First-principles data

r2SCAN with spin–orbit coupling run on Sr2ZnMoO6 in C2/m finished: spin-orbit-induced spin splitting in the valence band = 0.00 meV, valence-band linear Rashba/Dresselhaus spin-splitting coefficient = 0.00 eV Å, conduction-band spin splitting Δ_c = 0.00 meV, coefficient α of the linear-in-k spin splitting in the conduction band = 0.00 eV Å
r2SCAN with spin–orbit coupling run on KCuTiS3 in P21/m finished: spin-orbit-induced spin splitting in the valence band = 0.00 meV, valence-band linear Rashba/Dresselhaus spin-splitting coefficient = 0.00 eV Å, conduction-band spin splitting Δ_c = 0.00 meV, coefficient α of the linear-in-k spin splitting in the conduction band = 0.00 eV Å
r2SCAN with spin–orbit coupling run on CaPtO3 in Pnma finished: spin-orbit-induced spin splitting in the valence band = 0.00 meV, valence-band linear Rashba/Dresselhaus spin-splitting coefficient = 0.00 eV Å, conduction-band spin splitting Δ_c = 0.00 meV, coefficient α of the linear-in-k spin splitting in the conduction band = 0.00 eV Å
r2SCAN with spin–orbit coupling run on C16H16N4O in P-1 finished: spin-orbit-induced spin splitting in the valence band = 0.00 meV, valence-band linear Rashba/Dresselhaus spin-splitting coefficient = 0.00 eV Å, conduction-band spin splitting Δ_c = 0.00 meV, coefficient α of the linear-in-k spin splitting in the conduction band = 0.00 eV Å
r2SCAN with spin–orbit coupling run on Tl2PbThS4 in P2/m finished: spin-orbit-induced spin splitting in the valence band = 0.00 meV, valence-band linear Rashba/Dresselhaus spin-splitting coefficient = 0.00 eV Å, conduction-band spin splitting Δ_c = 0.00 meV, coefficient α of the linear-in-k spin splitting in the conduction band = 0.00 eV Å
r2SCAN with spin–orbit coupling run on CaGa2As2 in P2/m finished: spin-orbit-induced spin splitting in the valence band = 0.00 meV, valence-band linear Rashba/Dresselhaus spin-splitting coefficient = 0.00 eV Å, conduction-band spin splitting Δ_c = 0.00 meV, coefficient α of the linear-in-k spin splitting in the conduction band = 0.00 eV Å
r2SCAN with spin–orbit coupling run on LaAuO2 in P63/mmc finished: spin-orbit-induced spin splitting in the valence band = 0.00 meV, valence-band linear Rashba/Dresselhaus spin-splitting coefficient = 0.00 eV Å, conduction-band spin splitting Δ_c = 0.00 meV, coefficient α of the linear-in-k spin splitting in the conduction band = 0.00 eV Å
r2SCAN with spin–orbit coupling run on KLi3PbO4 in P-1 finished: spin-orbit-induced spin splitting in the valence band = 0.00 meV, valence-band linear Rashba/Dresselhaus spin-splitting coefficient = 0.00 eV Å, conduction-band spin splitting Δ_c = 0.00 meV, coefficient α of the linear-in-k spin splitting in the conduction band = 0.00 eV Å